Simulation summary

Crystal  System  Method  Remark  Minimum bond distance r_min(Hf–O) [angstrom]  Longest Hf–O bond [angstrom]  Substrate–adsorbate bond distance d(Hf–O) [angstrom]
bare monoclinic HfO2(001)  surface Hf atom (bonded to 6 O, and to O of the adsorbate; 1.0 Å below the adsorbate-free surface's top heavy atom) beside reacted Si(OEt)4 (split into C6H15O3Si (on Hf and O) and C2H5O (on Hf)), coverage 0.95 per nm²  r²SCAN+rVV10  the surface is metastable, as it has a lower form; other products may be lower  1.98  2.65  2.35